interstitial H in amorphous InGaZnO4
functional: HISS
remark: a learned potential made the glass; not checked against measurements
standard deviation over sites of the lowest single-hop barrier (charge +1, the proton moves to another O): 0.27 eV

electron-attachment-induced PF<sub>3</sub> loss from gas-phase Ni(PF<sub>3</sub>)<sub>4</sub> giving Ni(PF<sub>3</sub>)<sub>3</sub>⁻
functional: r²SCAN-D4//ωB97X-D3(BJ)
remark: not checked against measurements
thermochemical threshold energy at 0 K: -0.14 eV

gas-phase ligand exchange AlH(CH3)2 + AlH(CH3)2 → AlH2(CH3) + Al(CH3)3
functional: collision-limit rate theory on ωB97M-V//ωB97X-D3(BJ)
remark: not checked against measurements; no saddle was found, and the real rate may be far lower; the pair may be trapped as a complex
log10 of an upper bound on the rate constant in cm³ molecule⁻¹ s⁻¹ (100 °C, high-pressure limit): -10.2
log10 of an upper bound on the rate constant in cm³ molecule⁻¹ s⁻¹ (200 °C, high-pressure limit): -10.1
log10 of an upper bound on the rate constant in cm³ molecule⁻¹ s⁻¹ (300 °C, high-pressure limit): -10.1
log10 of an upper bound on the rate constant in cm³ molecule⁻¹ s⁻¹ (400 °C, high-pressure limit): -10.0

Zr (P6<sub>3</sub>/mmc), γ-line for a rigid shift of 1/3[-12-10] on the (10-10) plane
functional: r²SCAN
slip vector length: 3.245 Å

monoclinic HfO<sub>2</sub> (P2<sub>1</sub>/c), F<sub>O</sub>-V<sub>O</sub>, in its lowest form at each charge
functional: DD-r²SCAN
remark: not checked against measurements
lowest principal value of the elastic dipole (positive if it expands the crystal) (charge +1, Fermi level at the valence band top): -5.1 eV
middle principal value of the elastic dipole (positive if it expands the crystal) (charge +1, Fermi level at the valence band top): -0.9 eV
highest principal value of the elastic dipole (positive if it expands the crystal) (charge +1, Fermi level at the valence band top): 1.5 eV

NiAl (Pm-3m), free-standing 3.04 nm thick (110) film, 15 atomic layers, with 8.6 H atoms/nm² adsorbed in an ordered layer on the top face, 300 K, current along [001], by projection on atomic spheres
functional: r²SCAN
share of the ballistic conductance (layer 12 from the top, Al/Ni): 6.7 %
share of the ballistic conductance (layer 13 from the top, Al/Ni): 7.1 %
share of the ballistic conductance (layer 14 from the top, Al/Ni): 7.2 %
share of the ballistic conductance (layer 15 from the top, Al/Ni): 8.8 %

otherwise clean Si(001)-(2×1) with all first-layer atoms being Ge, reaction SiHCl2* → SiHCl* + Cl* (decomposition of an adsorbed fragment; the group's Cl moves to a surface Ge atom that is three or more bonds from its site, and its Si atom bonds to a surface Ge atom that is two bonds from its site) at the two atoms of one dimer (Ge-SiHCl2 and Ge-H), 2.36 nm² cell
functional: HSE06-D3(BJ)//r²SCAN+rVV10
remark: r2SCAN+rVV10 missed its lab check on barriers; a state with two lone dangling bonds may have a lower, spin-polarized form
activation barrier: 0.90 eV
reverse barrier: 0.58 eV

the gas-phase dissociative electron attachment e⁻ + AlMe2(SMe) → AlMe(SMe) + CH3⁻
functional: ωB97M-V//ωB97X-D3(BJ)
remark: not checked against measurements
thermochemical threshold energy at 0 K: 3.55 eV

8-layer stack of H-MoTe2 in AbA BcB CaC AbA BcB CaC AbA BcB stacking, sites lettered from the bottom, anions in capitals
functional: r²SCAN+rVV10
remark: not checked against measurements
mean electrostatic potential at layer 5's atoms minus layer 4's (from the bottom): -52.9 mV
electron transfer upward from layer 4 to layer 5: 1.57 ×10¹² cm⁻²
mean electrostatic potential at layer 6's atoms minus layer 5's (from the bottom): -53.0 mV
electron transfer upward from layer 5 to layer 6: 1.57 ×10¹² cm⁻²
mean electrostatic potential at layer 7's atoms minus layer 6's (from the bottom): -52.7 mV
electron transfer upward from layer 6 to layer 7: 1.56 ×10¹² cm⁻²

isolated neutral Ne–Fe diatomic system, lowest electronic state found
functional: scalar-relativistic r²SCAN
highest occupied orbital energy (2.8 Å apart): -4.37 eV

RuSi (Pm-3m), Cu<sub>Ru</sub>
functional: PBEsol
remark: not checked against measurements
formation energy relative to that of Cu's most stable site (extreme Ru-rich limit, where a native defect costs no energy): 1.89 eV
formation energy relative to that of Cu's most stable site (extreme Si-rich limit, where a native defect costs no energy): 0.00 eV
formation energy relative to that of Cu's most stable site (chemical potentials midway between their two extremes): 0.34 eV

the reaction N2O* → N2* + O* on Ni(111)
functional: r²SCAN+rVV10//rev-vdW-DF2
remark: the same calculation in rev-vdW-DF2 missed its lab check
activation barrier from the adsorbed reactant: 0.01 eV
energy of the transition state relative to the gas-phase reactant: -0.95 eV

La<sub>2</sub>Si<sub>2</sub>O<sub>7</sub> in non-crystalline form, reaction Si-O + H2O → Si-OH + H-O of one molecule with one Si-O bond, lowest found in a search over such bonds
functional: rev-vdW-DF2 on r²SCAN+rVV10 geometries
remark: barely checked against measurements; a learned potential made the glass; probably about 0.2 eV too low, to judge by coupled cluster on molecules; the search is unsure in glasses with a metal; the attacked bond doesn't fully break
transition-state energy (relative to the free gas and the empty glass): 0.14 eV

pre-abstraction complex for TiF<sub>4</sub> + SiH<sub>3</sub> → TiF<sub>3</sub> + SiH<sub>3</sub>F (gas phase), doublet
functional: ωB97M-V//ωB97X-D3(BJ)
remark: not checked against measurements
enthalpy at 298 K relative to the separated reactants: -0.3 kJ/mol

Ir (Fm-3m), in compression along [100], other stresses relaxed
functional: PBEsol
remark: past the first instability in r2SCAN
true compressive stress (at 10% compressive strain): 49.4 GPa
true compressive stress (at 12% compressive strain): 55.6 GPa
true compressive stress (at 14% compressive strain): 57.7 GPa
true compressive stress (at 15% compressive strain): 56.6 GPa
true compressive stress (at 16% compressive strain): 52.3 GPa

the gas-phase reaction GaBr3(thf) → GaBr3 + THF, thf: tetrahydrofuran
functional: CCSD(T)//PBE0-D3(BJ)
bond dissociation enthalpy at 298 K: 114.7 kJ/mol

8-formula-unit BaZrO<sub>3</sub> perovskite supercell with 1 Ca substituted for Ba, stress-free, space group Pm, pseudocubic axes a ≤ b ≤ c, single domain at 0 K and fixed strain
functional: LDA
remark: the same calculation in r2SCAN+rVV10 missed its lab check; the cell is polar, so this may be a frozen ferroelectric's response
mean static permittivity: 43.5
static permittivity along a: 44.6
static permittivity along b: 46.3
static permittivity along c: 39.6

amorphous Si<sub>3</sub>N<sub>4</sub> (NH<sub>2</sub>: 4.3 nm⁻², NH: 4.3 nm⁻²), surface N atom (bonded to 3 Si, and to Hf of the adsorbate; 1.4 Å below the adsorbate-free surface's top heavy atom) beside intact adsorbed HfI4, coverage 0.86 per nm²
functional: r²SCAN+rVV10
remark: one small patch, and a learned potential made the glass; the surface is metastable, as it has a lower form; at best metastable, as a reacted form is lower
shortest bond length N-Si: 1.80 Å
longest bond length N-Si: 1.86 Å
bond length N-Hf (to the adsorbate): 2.33 Å

diamond (C), substitutional vanadium, charge -1, 2 unpaired electrons, no free-carrier scattering, 1e20 defects/cm³
functional: PBEsol (partly with r²SCAN force constants) + T-matrix and Boltzmann transport
remark: the same calculation in r2SCAN missed its lab check on dopants that give free carriers; leaves out scattering by the defect's spin or reorientation; from a small supercell, whose images affect the defect strongly
lattice thermal conductivity at 300 K (free paths limited by boundaries to 20 nm): 62.4 W/(m K)
lattice thermal conductivity at 300 K (free paths limited by boundaries to 100 nm): 162 W/(m K)
lattice thermal conductivity at 300 K (free paths limited by boundaries to 1000 nm): 299 W/(m K)

MoF<sub>2</sub>* dissociation to MoF* + F* on N/Mo(110) with 8.0 N atoms/nm², 1.12 nm² cell
functional: r²SCAN+rVV10//rev-vdW-DF2
remark: this method puts whole depositions too far uphill; the surface itself rearranges
reaction energy (each species adsorbed separately): -0.01 eV

N vacancy near the interface of Si<sub>3</sub>N<sub>4</sub> on the polar faces of Al<sub>0.25</sub>Ga<sub>0.75</sub>N, 1.2 Å into the amorphous Si3N4 from interface 1, the metal face, (0001), of Al0.25Ga0.75N against Si3N4, total charge +2, reaction: H in the N vacancy → the vacancy + H on a nearby anion
functional: r²SCAN + transition-state theory with a kT/h prefactor
remark: one path at one site in one model; a higher saddle may be missing; more than one step, with one saddle converged; the products have a lower arrangement; not checked against measurements
log10 of the zero-point-corrected reverse rate per second (at 125 °C): -17.1
log10 of the zero-point-corrected reverse rate per second (at 400 °C): -4.6

reactant complex for gas-phase oxidative addition of HCl to Mo(CO)5 to give MoHCl(CO)5, singlet
functional: ωB97M-V//ωB97X-D3(BJ)
remark: not checked against measurements
enthalpy at 298 K relative to the separated reactants: -53.4 kJ/mol

interstitial H in amorphous In-Zn oxide (In:Zn = 1:2), 156-atom sample no. 5
functional: HSE06 (relaxed in HSE06) + transition-state theory with r²SCAN prefactors
remark: a learned potential made the glass; the activation energy is too high, to judge by measurements
log10 of the defect's diffusivity in cm²/s (charge +1, at 100 °C): -18.2
log10 of the defect's diffusivity in cm²/s (charge +1, at 200 °C): -14.5
log10 of the defect's diffusivity in cm²/s (charge +1, at 300 °C): -12.0
log10 of the defect's diffusivity in cm²/s (charge +1, at 400 °C): -10.3

a 6-atom Ni cluster on bare WC(0001), ending in W, lowest form found, unreacted with the surface
functional: RPBE
remark: the same calculation in r2SCAN+rVV10 missed its lab check; a larger cell may hold a lower, longer shape
binding energy per atom against isolated adatoms (positive if bound): 0.19 eV
energy to detach one atom as an isolated adatom: 0.34 eV
energy per atom relative to the bulk metal: -0.17 eV
binding energy per atom against free atoms (positive if bound): 4.30 eV
energy to split into adsorbed clusters of 4 and 2 atoms: 0.58 eV
energy to split into adsorbed clusters of 3 and 3 atoms: 0.45 eV